Calculated properties

* RbTaSICl3 in P1, No. 1: DFT-PBEsol volume 31.0 Å^3/atom